Calculated properties

We ran LAK with a full core hole on r2SCAN geometries on an O atom (neighbours Ga at 1.87 Å (which has 5 O), In at 2.08 Å (6 O), In at 2.14 Å (5 O); 2.56 Å from the defect) at an O vacancy (charge 0; the missing O was bonded to 3 In and 1 Zn; nearest metals In at 1.7 Å, In at 2.1 Å, Zn at 2.3 Å, In at 2.4 Å and Zn at 3.3 Å) in amorphous In-Ga-Zn-O (In:Ga:Zn = 4:1:1) (remark: such values missed their lab check; a learned potential made the glass; it may ionize in a larger cell) and found that its O K-edge onset energy relative to that of the same atom in the defect-free cell is -0.14 eV and its defect-induced shift of the same atom's O K-edge absorption centroid is 0.09 eV.
When an O atom (of a hydroxyl; neighbours Ga at 1.99 Å (which has 4 O), Zn at 2.03 Å (4 O), Zn at 2.15 Å (4 O); H at 0.969 Å; 0.97 Å from the defect) at interstitial H (charge +1; as a hydroxyl; nearest metals Ga at 2.4 Å, Zn at 2.4 Å, Zn at 2.6 Å, Ga at 3.2 Å and Zn at 3.4 Å) in amorphous In-Ga-Zn-O (In:Ga:Zn = 1:3:6) is calculated with r2SCAN with half a core hole (remark: such values missed their lab check; a learned potential made the glass), the O K-edge onset energy relative to that of the same atom in the defect-free cell is 2.17 eV and the defect-induced shift of the same atom's O K-edge absorption centroid is 1.20 eV.
We ran r2SCAN with a full core hole on an O atom (of a hydroxyl; neighbours In at 2.06 Å (which has 4 O), In at 2.30 Å (5 O); H at 0.968 Å; 0.97 Å from the defect) at interstitial H (charge +1; as a hydroxyl; nearest metals In at 2.6 Å, In at 2.6 Å, Zn at 3.7 Å, Zn at 3.7 Å and Zn at 3.8 Å) in amorphous InGaZnO4 of low density (4.75 g/cm³) (remark: such values missed their lab check; a learned potential made the glass) and found that its O K-edge onset energy relative to that of the same atom in the defect-free cell is 1.80 eV and its defect-induced shift of the same atom's O K-edge absorption centroid is 0.82 eV.
When an O atom (neighbours Zn at 1.95 Å (which has 4 O), Zn at 2.07 Å (4 O), Zn at 2.08 Å (4 O), In at 2.11 Å (5 O); 2.44 Å from the defect) at an O vacancy (charge 0; the missing O was bonded to 3 In and 1 Zn; nearest metals In at 2.0 Å, In at 2.0 Å, In at 2.7 Å, Zn at 2.7 Å and Zn at 2.9 Å) in In-Zn-O in the amorphous phase (In:Zn at. ratio 1:3) is calculated with r2SCAN with a full core hole (remark: such values missed their lab check; a learned potential made the glass; it may ionize in a larger cell), the O K-edge onset energy relative to that of the same atom in the defect-free cell is -0.14 eV and the defect-induced shift of the same atom's O K-edge absorption centroid is -0.34 eV.